Q: What does HSE06 give for thortveitite-type Y$_2$Si$_2$O$_7$?
A: The computed electronic band gap is 6.59 eV.

Task: estimate the HISS result for Ti4C3N in Pm-3m (remark: without LO-TO splitting).
Answer: highest Γ-point phonon frequency 647 1/cm

Task: estimate the r2SCAN result for NiBi$_2$ in C2/m, No. 12 (+2.4% uniaxial strain along [001]).
Answer: lowest zone-centre optic mode frequency (negative when imaginary) 45.60 1/cm

Task: estimate the Stillinger-Weber (force field) result for HgZn$_3$S$_4$ in Cm, No. 8 (at 0.5 GPa) (remark: without LO-TO splitting).
Answer: highest Γ-point phonon frequency 464 1/cm

Task: estimate the PBEsol+D3 result for Ca2BiBr in R-3m (remark: doubtful: it includes the strain energy of another functional's geometry).
Answer: formation energy from the elements -1.39 eV per atom

Q: What does LDA give for Nb$_3$Ir$_5$ in Amm2, No. 38?
A: The average DOS within approximately ±0.2 eV of the Fermi level is 0.662 states/eV per atom.

Q: What does PBEsol give for Cs2K2ZnAs2 in R-3m?
A: The cell volume per atom is 39.6 A^3/atom.

Q: What does PBEsol give for Al$_2$SnS in I$\bar{4}$2d, No. 122 (remark: without LO-TO splitting)?
A: The highest Γ-point phonon frequency is 340 1/cm.

Task: estimate the PBEsol result for Zn4HgSeTe4 in I-4.
Answer: reciprocal of the direction-averaged inverse hole effective mass 0.150 mₑ

Q: What does PBEsol give for KIn$_2$ in Imma, No. 74 (remark: without LO-TO splitting)?
A: The highest Γ-point phonon frequency is 131 1/cm.

Task: estimate the WC result for CaCuO2 in P4/mmm (-0.75% uniaxial strain along [110]).
Answer: average DOS within approximately ±0.2 eV of the Fermi level 0.175 states/eV per atom and Fermi-surface average of v$_F$ 6.707 10⁵ m/s

Task: estimate the PBEsol result for EuIrCuZn in R3m, No. 160.
Answer: average DOS within approximately ±0.2 eV of the Fermi level 2.125 states/eV per atom, Fermi-surface average of v$_F$ 0.983 10⁵ m/s, spin polarization near the Fermi level 80.65 %, Hill shear modulus 34.69 GPa, VRH Young's modulus 89.59 GPa and C11 165.9 GPa